Q: What does r2SCAN ΔSCF give for a Ga atom (neighbours O at 1.84, 1.90 and 1.91 Å; H at 1.53 Å; nearest metal Ga at 2.87 Å; 1.53 Å from the defect) at an O vacancy with one H 3.9 Å away (charge -1; as H on metal; the missing O was bonded to 1 In, 2 Ga and 1 Zn; the metals nearest to the vacant site are Zn at 1.5 Å, Ga at 1.8 Å, Ga at 2.1 Å, Zn at 2.6 Å and In at 3.6 Å) in non-crystalline In–Ga–Zn oxide with [In]:[Ga]:[Zn] = 2:3:1 (remark: not checked against measurements; a learned potential made the glass; metals trap two of the electrons, and in HSE06 such forms are almost never as stable as charge +1; without the cell's charged background, about 0.2 eV higher per unit of positive charge)?
A: The ΔBE(Ga 2p) relative to the Ga mean in the defect-free film is -0.02 eV.

Q: What does harmonic transition-state theory on r2SCAN+rVV10//rev-vdW-DF2 give for the reaction Ru(cymene)(tmm)* → Ru(CH2C(CH)CH2)(cymene)* + H* on Ru(0001) precovered with 7.5 O per nm² (1.59 nm² cell, cymene: p-cymene, tmm: trimethylenemethane) (remark: the same calculation in rev-vdW-DF2 missed its lab check on clean surfaces' barriers; may be too fast, as any rise to the separated fragments isn't counted)?
A: The log10(kf/s⁻¹) at 200 °C is 8.9, the log10(kf/s⁻¹) at 300 °C is 9.6 and the log10(kf/s⁻¹) at 400 °C is 10.1.

Q: What does ωB97M-V/SMD//B3LYP-D4 give for the aqueous cleavage of the Si-N bond of SiCl(OH)2-NHSiH3 (a cluster model of nitride with leftover Cl) by HF2⁻ with NH4⁺ (3 additional explicit water molecules, 1 M preassociated etchant, associative pathway) (remark: this method missed its lab check)?
A: The Gibbs free energy of the reactant complex relative to the separated reactants at 25 °C is 15.5 kJ mol⁻¹, the ΔG‡(TS1) vs. separated reactants (Si–F formation + H transfer, 25 °C) is 38.6 kJ mol⁻¹, the ΔG(INT1, adduct) at 25 °C relative to separated reactants is 5.4 kJ mol⁻¹, the ΔG(separated reactants → TS2) at 25 °C with 2 H transfers in TS2 is 21.7 kJ mol⁻¹, the relative free energy at 25 °C of the adduct formed as the second intermediate, with the sum of the isolated reactants set to zero is -7.2 kJ mol⁻¹ and the G(TS3, Si-N breaking) − ΣG(isolated reactants) at 25 °C is 3.4 kJ mol⁻¹.

Task: estimate the PBEsol result for polar orthorhombic HfO₂ (space group 29) with cation-site La at 6.25% and compensating O vacancies on 1.56% of the O sublattice (ε = +2% (biaxial), (001) film, Hf₃₀La₂O₆₃ SQS supercell, uniform P reversal, oxygen moving across the cation planes via a Pbcm structure) (remark: not checked against measurements).
Answer: ferroelectric switching barrier 160.4 meV per formula unit, energy offset of the reversed-polarization state from the starting state, without dopant migration 6.6 meV per formula unit and half the switched polarization along c 69.4 μC/cm²

Task: estimate the LAK on r2SCAN geometries result for an O atom (bonded to 2 Ga and 2 Zn at 1.89 to 2.28 Å) (the lower in coupling of 2 such) in amorphous oxide of Ga and Zn in the atomic ratio 1:1 (quenched structure 4, no defects) (remark: such values missed their lab check; a learned potential made the glass; the sign means little, as η is near 1).
Answer: ¹⁷O quadrupole coupling constant (C_Q) 2.84 MHz

Task: estimate the r2SCAN result for interstitial O at the core of the 30° Shockley partial dislocation with As core atoms in gallium arsenide (GaAs) (F-43m) (Burgers vector 1/6⟨112⟩, line along ⟨110⟩, glide plane (111), core structure: glide set, with its core atoms paired along the line, one defect per 16.0 Å of line).
Answer: dNN(O) at the dislocation core, q = 0 1.76 Å, Löwdin atomic charge of O at the dislocation core (defect charge state 0) -0.72 e, lowest-energy site to core center distance (q = 0) 2.3 Å and percentage excess in Voronoi volume, in the pristine core, at its preferred site in charge state 0 5.3 %

Task: estimate the HSE06 on r2SCAN geometries result for an H atom (of a hydroxyl; nearest O at 1.017 and 1.51 Å; its O has Ga at 1.85 Å (which has 4 O), Zn at 2.10 Å (4 O), Zn at 2.23 Å (3 O)) at interstitial H (charge -1; as a hydroxyl; nearest metals Ga at 2.2 Å, Zn at 2.4 Å, Zn at 2.5 Å, Ga at 2.5 Å and Zn at 2.6 Å) in amorphous In-Ga-Zn oxide (In:Ga:Zn = 1:2:1) (remark: such values missed their lab check, which had only other elements; a learned potential made the glass; metals trap two of the electrons, and in HSE06 such forms are almost never as stable as charge +1; includes a lasting rearrangement of the glass).
Answer: nuclear quadrupole coupling constant C_Q of ²H 0.151 MHz and EFG asymmetry parameter η 0.12

Q: What does RPBE on rescaled r2SCAN geometries give for an unsupported (101) film with a thickness of 0.39 nm, made of ditantalum silicide (Ta₂Si) (I4/mcm) (6 atomic planes, both surfaces ending in Ta 0.34 Å above the adjacent Si plane as cut) (remark: this method missed its lab check on elements' work functions)?
A: The workfunction ϕ is 4.01 eV.

Q: What does RPBE on rescaled r2SCAN geometries give for an extra Cl atom in amorphous W2C (mean over cells, without zero-point energy) (remark: not checked against measurements; a most stable site has a host atom moved to another place, and a lower one may have been missed; a site's energy may be too low, if the glass itself settled; a learned potential made the glass)?
A: The energy change per atom on dissolving from Cl₂ gas into the most stable site is 1.99 eV.

Task: estimate the ωB97M-V//ωB97X-D3(BJ) result for gaseous W(C2H5)Br4.
Answer: multiplicity of the most stable spin state 2

Q: What does r2SCAN with a full core hole give for an O atom (of a hydroxyl; neighbours Zn at 2.04 Å (which has 4 O), Zn at 2.06 Å (4 O), In at 2.47 Å (6 O); H at 0.989 Å; 0.99 Å from the defect) at interstitial H (charge +1; as a hydroxyl; nearest metals Zn at 2.4 Å, Zn at 2.4 Å, Zn at 2.5 Å, In at 2.7 Å and Zn at 2.7 Å) in amorphous oxide of In and Zn in the atomic ratio 1:5 (1 eV line broadening, absolute energy scale set by the measured peak of ZnO) (remark: such values missed their lab check; a learned potential made the glass)?
A: The X-ray absorption onset E_onset at the O K edge (0.25 Mb criterion) is 533.13 eV, the spectral centroid Ec of the oxygen K-edge absorption in the range 528 to 548 eV is 539.48 eV, the location of the 1st of 3 maxima in the O K-edge absorption cross-section is 535.4 eV, the hν at the 2nd of 3 O K-edge absorption maxima is 538.7 eV and the position of the 3rd of 3 oxygen K-edge X-ray absorption peaks is 547.1 eV.

Task: estimate the HSE06 on r2SCAN geometries result for an O atom (bonded to 2 In and 2 Zn; 3.32 Å from the defect) at an O vacancy (charge 0; the missing O was bonded to 2 In and 2 Zn; nearest metals Zn at 1.7 Å, In at 1.8 Å, In at 2.1 Å, Zn at 2.3 Å and Zn at 3.0 Å) in amorphous In-Zn oxide (In:Zn = 1:1) (remark: such values missed their lab check; a learned potential made the glass).
Answer: ¹⁷O quadrupole coupling constant (C_Q) -1.55 MHz

Q: What does r2SCAN give for Hf on Ga's site in zinc-blende GaP (F-43m) (net spin 0 μB at charge +1 and 1 μB at charge 0) (remark: this method missed its lab check)?
A: The donor level (0/1+) above Ev is 1.27 eV and the donor ionization energy (0/1+) is 0.58 eV.

Q: What does ωB97M-V/SMD//B3LYP-D4 give for the aqueous cleavage of the Si-H bond in SiH₂(NH₂)-H (cluster model of H-rich nitride or polysilazane) by HF₂⁻ (1 M etchant, 3 more waters treated explicitly, associative channel) (remark: this method missed its lab check)?
A: The free-energy change for forming the third intermediate (cleaved bond, new group at the reaction centre) from the separated reactants at 25 °C is 18.5 kJ mol⁻¹, the relative Gibbs energy of TS4 (hydrogen transfer, 25 °C, separated reactants taken as zero) is 33.5 kJ mol⁻¹ and the Gibbs free energy of the product complex relative to the separated reactants at 25 °C is -85.2 kJ mol⁻¹.

Q: What does HSE06 give for F on O's site in amorphous Ga-Zn oxide (Ga:Zn = 1:5) (at an O site originally bonded to Ga at 1.80 Å, Ga at 1.82 Å, Zn at 1.96 Å) (remark: a learned potential made the glass; not checked against measurements; one site in one model; includes a lasting rearrangement of the glass)?
A: The reaction energy for filling the oxygen vacancy with ½F₂ (charge state 0 → +1, Fermi level at the CBM, negative if favorable) is -4.40 eV and the reaction energy for filling the oxygen vacancy with ½F₂ (charge state +2 → +1, Fermi level at the CBM, negative if favorable) is -6.03 eV.

Q: What does PBEsol ΔSCF on r2SCAN geometries give for a Mg-on-Si substitution adjacent to a Cl-on-C substitution in 4H-silicon carbide (4H polytype, charge -1, on the C site with 4 Si at 1.88 to 1.90 Å and the Si site with 4 C at 1.88 to 1.89 Å, atom: Cl with 3 Si at 2.20 to 2.60 Å and 1 Mg at 2.30 Å, part of the defect) (remark: such values missed their lab check, which had only other elements)?
A: The Cl 2p XPS chemical shift vs. Cl on the C site (q = +3) is -2.04 eV.

Task: estimate the r2SCAN on HSE06 geometries result for a Sc-on-Mg substitution adjacent to a Sc-on-Mg substitution in rock-salt magnesium oxide (charge 0, spin 1, about D2h symmetry, nucleus: O with 6 Mg at 2.06 to 2.11 Å, 4.77 Å from the atom with the most spin, mean of 4 alike) (remark: in a test radical the isotropic part was over 25% off the all-electron value).
Answer: isotropic part of the ¹⁷O hyperfine tensor -0.52 MHz and axial component of the ¹⁷O hyperfine tensor, (A∥ − A_iso)/2 -0.07 MHz

Task: estimate the PBEsol + Kubo-Greenwood result for Cu randomly substituted for Ta in tantalum carbide (TaC) (Fm-3m) (concentration 6% on the tantalum sublattice, 2.9 per 100 sites overall, frozen ions, orientationally averaged).
Answer: electrical resistivity in the T → 0 limit 32.9 micro-ohm cm and specific residual resistivity of the defects ρ0/c 11 μΩ cm per % of sites

Q: What does r2SCAN ΔSCF on r2SCAN+rVV10 geometries give for a surface Si atom (bonded to 3 N, and to O of the adsorbate; 0.3 Å below the adsorbate-free surface's top heavy atom) beside reacted Mo(CO)6 (split into C5MoO5 (on N and Si) and CO (on N and Si)) on clean β-Si₃N₄(0001) surface (adsorbate coverage of 0.67 per nm²) (remark: its lab check passed, but had no case like this; the surface is metastable, as it has a lower form; other products may be lower)?
A: The Si 2p3/2 BE (vs. E_vac of the adsorbate-free surface, one-point calibration to experiment) is 107.02 eV, the binding energy offset of the silicon 2p3/2 photoemission peak from the substrate's own peak is 0.21 eV, the initial-state part of BE(Si 2p3/2) − BE(substrate Si 2p3/2) is 0.24 eV and the final-state relaxation term in BE(Si 2p3/2) − BE(substrate Si 2p3/2) is -0.03 eV.

Q: What does DD-PBE0 on r2SCAN geometries give for interstitial Pt in amorphous Al₂O₃ (q = +3, EF = Eg/2 above the VBM, average of the lowest-energy sites of all cells) (remark: not checked against measurements; a learned potential made the glass)?
A: The solution energy relative to an isolated Pt atom is 0.19 eV.

Q: What does r2SCAN give for a Zn atom (bonded to 4 O; 3.75 Å from the defect) at interstitial H (charge +1; as a hydroxyl; nearest metals Ga at 2.3 Å, Ga at 2.4 Å, Zn at 2.5 Å, Zn at 2.9 Å and Ga at 3.1 Å) in non-crystalline In–Ga–Zn oxide with [In]:[Ga]:[Zn] = 1:3:2 (remark: such values missed their lab check; a learned potential made the glass; includes a lasting rearrangement of the glass)?
A: The nuclear quadrupole coupling constant C_Q of ⁶⁷Zn is 12.0 MHz and the EFG asymmetry parameter η is 0.85.

Q: What does r2SCAN give for C on Si's site with added F near the interface of SiO2 on the polar faces of 4H-SiC (0.8 Å into the 4H-SiC from interface 1, the Si face, (0001), of 4H-SiC against SiO2) (remark: one site in one model; includes a wider rearrangement of the stack; not checked against measurements)?
A: The binding energy (positive if bound) relative to interstitial F 7.3 Å into the 4H-SiC, Fermi level at the VBM of 4H-SiC is 5.87 eV.

Task: estimate the r2SCAN+rVV10//rev-vdW-DF2 result for the O-transfer step from adsorbed WO(C₆H₆) to the W(110) surface, WO(C₆H₆)* → W(C₆H₆)* + O* (remark: this method puts whole depositions too far uphill; an adsorbate's ring lies on the surface, and has nearly left its metal).
Answer: energy change of the surface reaction, each species adsorbed on its own -0.02 eV

Q: What does r2SCAN give for Bi at the Cu(111)/N-terminated wurtzite AlN(000-1) coincidence interface (solute coverage 1 atom per 0.72 nm², 13:9 coincidence cell, 13.9° rotation, AlN strained -2.2% and -2.2%) (remark: this method missed its lab check; an idealized interface, with no sites tried inside the AlN; the cell's two interfaces act on each other across the thin layer; may depend strongly on the coverage; the fracture surfaces are metastable; the conductor would break within itself first)?
A: The free-surface minus interface segregation energy per solute atom (Rice-Wang, negative = embrittling), with the solute on the Cu fracture surface is -1.78 eV and the solute-induced change in work of separation, with the solute on the Cu side after fracture is -0.40 J m-2.

Task: estimate the r2SCAN+rVV10//rev-vdW-DF2 result for CH₃CH(CH₃)OH adsorbate on Rh(111) with a preadsorbed Me-amd density of 2.5 nm⁻² (1.57 nm² cell, Me-amd: N,N'-dimethylacetamidinate) (remark: the same calculation in rev-vdW-DF2 missed its lab check on clean surfaces; the slab's lower magnetic state isn't used).
Answer: adsorption energy E_ads (negative = bound) -0.94 eV

Task: estimate the optB88-vdW//rev-vdW-DF2 result for Al(CH₂CHCH₂)(CH₃)₂/Ni₂Al₃(10-11) (Al-terminated) (remark: the same calculation in rev-vdW-DF2 missed its lab check on binding energies).
Answer: harmonic-oscillator adsorption free energy at 10 Pa, 200 °C -0.86 eV, harmonic-oscillator adsorption free energy at 10 Pa, 300 °C -0.56 eV and harmonic-oscillator adsorption free energy at 10 Pa, 400 °C -0.26 eV

Task: estimate the r2SCAN result for S on Si's site next to interstitial Cl in diamond cubic Si (Fd-3m) (charge 0, Cs symmetry, atom: the defect's S, with 2 Si as neighbours).
Answer: largest principal self-force constant with all other atoms frozen 16.5 eV/Å², self-force constant along the middle principal axis with the rest of the lattice frozen 8.05 eV/Å² and on-site IFC (softest axis, other atoms fixed) 4.63 eV/Å²

Task: estimate the HSE06 ΔSCF on r2SCAN geometries result for the nearest metal to an H on metal at interstitial H (charge -1) in non-crystalline In–Ga–Zn oxide with [In]:[Ga]:[Zn] = 1:4:1 (remark: not checked against measurements; a learned potential made the glass; without the cell's charged background, about 0.2 eV higher per unit of positive charge; some sites include a lasting rearrangement of the glass; most sites probably have a lower form).
Answer: average Ga 2p chemical shift at 21 gallium sites from the mean gallium binding energy in the defect-free film -0.37 eV, lowest Ga 2p chemical shift from the mean gallium binding energy in the defect-free film (21 sites where the atom is gallium) -0.93 eV, Ga 2p chemical shift with respect to the average Ga 2p binding energy in the defect-free film, highest of 21 sites where that atom is gallium 0.14 eV, site-averaged gallium 2p core-electron binding energy shift (ΔCEBE) for the 7 sites bonded to 3 oxygen and 1 hydrogen atoms, relative to the gallium mean in the defect-free film -0.27 eV, site-averaged gallium 2p core-electron binding energy shift (ΔCEBE) for the 10 sites bonded to 4 oxygen and 1 hydrogen atoms, relative to the gallium mean in the defect-free film -0.40 eV and site-averaged gallium 2p core-electron binding energy shift (ΔCEBE) for the 4 sites bonded to 5 oxygen and 1 hydrogen atoms, relative to the gallium mean in the defect-free film -0.47 eV

Q: What does r2SCAN give for an O vacancy with added F near the interface of amorphous HfO2 on amorphous InGaZn4O7 (0.2 Å into the amorphous HfO2 from interface 1) (remark: one site in one model; the defect moves or rebonds away from this site; a lower structure may be missing; its depth differs with its charge; not checked against measurements)?
A: The energy to release F to an interstitial site 4.1 Å into amorphous HfO₂, Fermi level at the VBM of amorphous InGaZn₄O₇ is 0.11 eV, the EB, positive when bound, relative to interstitial F 4.1 Å deep in amorphous HfO₂, EF at the centre of the amorphous InGaZn₄O₇ gap is 0.11 eV and the binding energy of F relative to interstitial F at 4.1 Å into the amorphous HfO₂, positive for bound, EF at the a-InGaZn₄O₇ CBM is 0.11 eV.

Task: estimate the B3LYP-D4/C-PCM with no outer waters result for aqueous [CrBr(H2O)5]²⁺ (octahedral, quartet).
Answer: maximum harmonic vibrational wavenumber 3790 cm^-1

Task: estimate the HSE06 result for an O vacancy with 2 N in place of 2 O beside it near the interface of amorphous SiO2 on amorphous InGaZnO4 (1.6 Å into the amorphous SiO2 from interface 1) (remark: one site in one model).
Answer: total spin magnetisation in charge state +6 0.00 μ_B

Task: estimate the r2SCAN result for an O atom (bonded to 2 In and 1 Zn; 3.51 Å from the defect) at interstitial H (charge +1; as a hydroxyl; nearest metals Zn at 2.5 Å, Ga at 2.5 Å, Zn at 2.5 Å, In at 2.7 Å and In at 2.7 Å) in non-crystalline In–Ga–Zn oxide with [In]:[Ga]:[Zn] = 2:1:2 (remark: such values missed their lab check; a learned potential made the glass; includes a lasting rearrangement of the glass).
Answer: ¹⁷O quadrupole coupling constant (C_Q) 3.63 MHz and EFG asymmetry parameter η 0.34